Simulation summary

| compound | space group | functional | result |
|---|---|---|---|
| Rb2CuVS4 | Fddd | r2SCAN+rVV10 | rubidium electric field gradient (Vzz) -0.91 ×10²¹ V/m²; EFG asymmetry parameter η at the Rb site 0.92; magnitude of e²qQ/h at the Rb site 2.94 MHz; highest Rb NQR frequency 1.67 MHz; copper electric field gradient (Vzz) -1.56 ×10²¹ V/m²; EFG asymmetry parameter η at the Cu site 0.45 |
| Na2PbNiCl6 | #146 | r2SCAN+U+rVV10 shifted to the HSE06 gap | long-wavelength refractive index 1.86; ion-clamped dielectric constant 3.44; refractive index at 589 nm 1.90; long-wavelength refractive-index anisotropy 0.003; optical anisotropy Δn (589 nm) 0.001; Vd 23 |
| BaEuI4 | #15 | r2SCAN+rVV10 | enthalpy of formation -1.94 eV atom⁻¹ |
| C7H4CoO2S | #15 | r2SCAN+rVV10 | enthalpy of formation -0.26 eV atom⁻¹ |
| Fr2RbVF6 | #166 | r2SCAN+U | enthalpy of formation -3.15 eV atom⁻¹ |
| Na2BaU2S7 | #139 | r2SCAN+rVV10 | energy above hull (E_hull) 70 meV atom⁻¹; cohesive energy of the solid 4.86 eV atom⁻¹; mass per unit volume 4.68 g cm⁻³; formation energy with SOC -1.701 eV atom⁻¹ |
| Na2Li2IrO4 | #12 | r2SCAN | local magnetic moment on Ir 0.48 μ_B |
| LiAu6In | #187 | r2SCAN | interband ε2 at 3 eV 7.5; interband ε2 at 5 eV 4.4 |